Task: estimate the r2SCAN+rVV10 result for tetragonal Cs$_{2}$SnI$_{5}$Cl in I4mm, no. 107.
Answer: field gradient Vzz (Cl) 17.2 ×10²¹ V/m², field gradient's asymmetry (Cl) 0.00, quadrupole coupling size (Cl) 34.0 MHz and highest NQR line (Cl) 17.0 MHz